[ωB97M-V/SMD//B3LYP-D4] second intermediate in the aqueous cleavage of the Si-O bond of Si(OH)3-OAs(OH)2 (a cluster model of arsenic-doped oxide) by H3PO4, 3 further explicit waters, etchant at 1 mol/L, associative path; at this point: adduct: Si–O(leaving group) Wiberg bond index = 0.37, intrinsic atomic orbital partial charge on the central silicon atom = 1.88 e, intrinsic atomic orbital (IAO) charge of the departing oxygen = -0.77 e
[ωB97M-V/SMD//B3LYP-D4] third intermediate in the aqueous cleavage of the Si-O bond of Si(NH2)(OH)2-OSiH3 (a cluster model of silicon oxynitride) by acid hydrolysis with H3O⁺, 3 further explicit waters, etchant at 1 mol/L, associative path; at this point: adduct: Si–O(leaving group) Wiberg bond index = 0.40, intrinsic atomic orbital partial charge on the central silicon atom = 1.87 e, intrinsic atomic orbital (IAO) charge of the departing oxygen = -0.85 e
[ωB97M-V/SMD//B3LYP-D4] second transition state in the aqueous cleavage of the Si-O bond of Si(CH2Cl)(OH)2-OSiH3 (a cluster model of a low-k film or a silane's monolayer) by HF, 3 further explicit waters, etchant at 1 mol/L, associative path; at this point: H transfer: Si–O(leaving group) Wiberg bond index = 0.41, intrinsic atomic orbital partial charge on the central silicon atom = 1.83 e, intrinsic atomic orbital (IAO) charge of the departing oxygen = -0.90 e
[ωB97M-V/SMD//B3LYP-D4] first transition state in the aqueous cleavage of the Si-O bond of Si(C2H5)(OH)2-OSiH3 (a cluster model of a low-k film or a silane's monolayer) by OH⁻, 3 further explicit waters, etchant at 1 mol/L, associative path; at this point: Si-O forms: Si–O(leaving group) Wiberg bond index = 0.62, intrinsic atomic orbital partial charge on the central silicon atom = 1.77 e, intrinsic atomic orbital (IAO) charge of the departing oxygen = -1.03 e, WBI of the forming Si–O bond = 0.22
[ωB97M-V/SMD//B3LYP-D4] the third transition state in the aqueous cleavage of the Si-O bond of Si(OH)2-O in the ring Si(OH)2O(SiH2O)2 (a cluster model of strained SiO2) by water (helped by H3PO4), 3 further explicit waters, etchant at 1 mol/L, associative path; at this point: Si-O breaks and H transfer: Si–O(leaving group) Wiberg bond index = 0.37, intrinsic atomic orbital partial charge on the central silicon atom = 1.87 e, intrinsic atomic orbital (IAO) charge of the departing oxygen = -0.91 e
[ωB97M-V/SMD//B3LYP-D4] the first transition state in the aqueous cleavage of the Si-O bond of Si(OH)2-O in the ring Si(OH)2O(Si(OH)2O) (a cluster model of strained SiO2) by HF with H3O⁺, 3 further explicit waters, etchant at 1 mol/L, its parts already together, associative path; at this point: Si-F forms and 2 H transfers: Si–O(leaving group) Wiberg bond index = 0.65, intrinsic atomic orbital partial charge on the central silicon atom = 1.93 e, intrinsic atomic orbital (IAO) charge of the departing oxygen = -1.03 e, WBI of the forming Si–F bond = 0.16
[ωB97M-V/SMD//B3LYP-D4] first intermediate in the aqueous cleavage of the Si-O bond of Si((CH2)3NH2)(OH)2-OSiH3 (a cluster model of a low-k film or a silane's monolayer) by HF with H3O⁺, 3 further explicit waters, etchant at 1 mol/L, its parts already together, associative path; at this point: adduct: Si–O(leaving group) Wiberg bond index = 0.50, intrinsic atomic orbital partial charge on the central silicon atom = 1.80 e, intrinsic atomic orbital (IAO) charge of the departing oxygen = -1.01 e, WBI of the newly formed Si–F bond = 0.45
[ωB97M-V/SMD//B3LYP-D4] intermediate in the aqueous cleavage of the Si-O bond of Si(OH)2F-OSiH3 (a cluster model of SiO2) by water (helped by ethylenediamine), 3 further explicit waters, etchant at 1 mol/L, associative path; at this point: adduct: Si–O(leaving group) Wiberg bond index = 0.51, intrinsic atomic orbital partial charge on the central silicon atom = 1.89 e, intrinsic atomic orbital (IAO) charge of the departing oxygen = -1.03 e
[ωB97M-V/SMD//B3LYP-D4] fourth transition state in the aqueous cleavage of the Si-O bond of Si(OH)F2-OSiH3 (a cluster model of SiO2) by HF2⁻, 2 further explicit waters, etchant at 1 mol/L, associative path; at this point: Si-O breaks: Si–O(leaving group) Wiberg bond index = 0.07, intrinsic atomic orbital partial charge on the central silicon atom = 2.03 e, intrinsic atomic orbital (IAO) charge of the departing oxygen = -0.91 e
[ωB97M-V/SMD//B3LYP-D4] third transition state in the aqueous cleavage of the Si-O bond of Si(OSiH3)F2-OSiH3 (a cluster model of SiO2) by water, 3 further explicit waters, in pure water, associative path; at this point: H transfer: Si–O(leaving group) Wiberg bond index = 0.46, intrinsic atomic orbital partial charge on the central silicon atom = 1.97 e, intrinsic atomic orbital (IAO) charge of the departing oxygen = -0.91 e
[ωB97M-V/SMD//B3LYP-D4] the first intermediate in the aqueous cleavage of the Si-O bond of SiH(OSiH3)2-OSiH3 (a cluster model of hydrogen silsesquioxane) by HF, 3 further explicit waters, etchant at 1 mol/L, associative path; at this point: adduct: Si–O(leaving group) Wiberg bond index = 0.68, intrinsic atomic orbital partial charge on the central silicon atom = 1.66 e, intrinsic atomic orbital (IAO) charge of the departing oxygen = -1.01 e, WBI of the newly formed Si–F bond = 0.46
[ωB97M-V/SMD//B3LYP-D4] transition state 2 of the aqueous-phase Si(OSiH₃)₂(OH)-OSiH₃ + H₂SO₄ reaction (Si–O scission, cluster model of SiO₂), 3 further explicit waters, etchant at 1 mol/L, its parts already together, associative path; at this point: Si-O breaks: Si–O(leaving group) Wiberg bond index = 0.18, intrinsic atomic orbital partial charge on the central silicon atom = 1.90 e, intrinsic atomic orbital (IAO) charge of the departing oxygen = -0.86 e